Computed values

crystal; case; functional; remark; result
4H-SiC; Mg_i, 4H polytype, charge +2; HSE06; from a small supercell, whose images affect the defect strongly; "d(Mg–C) for the 3 closest C atoms 2.02 Å; harmonic magnesium–carbon stretch constant for the 3 closest carbon atoms 8.4 eV/Å²; d(Mg–Si) for the 3 closest Si atoms 2.23 Å; harmonic magnesium–silicon stretch constant for the 3 closest silicon atoms 12.7 eV/Å²; distance from Mg to each of its 4th through 6th closest C neighbors 2.37 Å; Mg–C stretching force constant for the 4th to 6th nearest C atoms 0.1 eV/Å²"
diamond (C); Mg_i, neutral; HSE06; from a small supercell, whose images affect the defect strongly; "distance from Mg to each of its 4th through 5th closest C neighbors 1.82 Å; Mg–C stretching force constant for the 4th to 5th nearest C atoms 21.8 eV/Å²; distance from Mg to each of its 6th through 7th closest C neighbors 1.90 Å; Mg–C stretching force constant for the 6th to 7th nearest C atoms 15.7 eV/Å²; distance from Mg to each of its 8th through 9th closest C neighbors 1.94 Å; Mg–C stretching force constant for the 8th to 9th nearest C atoms 13.0 eV/Å²"